compound & space group & theory & formation energy per atom [eV atom⁻¹] \\
\hline
Zn3Ga3Si2TaO14 & P321 & PBEsol & -2.1 \\
Zn3SnS4 & Pm-3m & PBEsol & -0.5 \\